First-principles data

When an O atom (bonded to 1 In, 1 Ga and 1 Zn; 2.88 Å from the defect) at an O vacancy holding two H (charge +2; as one H on metal and a hydroxyl; the missing O was bonded to 1 In and 2 Ga; nearest metals Ga at 1.7 Å, In at 2.2 Å, Ga at 2.5 Å, Zn at 3.0 Å and Ga at 3.5 Å) in InGaZnO$_4$ in a low-density amorphous state at 5.53 g/cm³ is calculated with LAK on r²SCAN geometries (remark: such values missed their lab check; a learned potential made the glass), the oxygen-17 quadrupolar coupling C_Q is -4.20 MHz.